First-principles data

Compound; Case; Functional; Specific surface energy [J m-2]; lab value
B1 calcia(110); d_slab = 13.7 Å; PET-MAD-S 1.6 (machine-learned potential); 1.70; CaO (Fm-3m): mean surface energy 1.31 J/m² (296 K, total surface energy, heat of solution)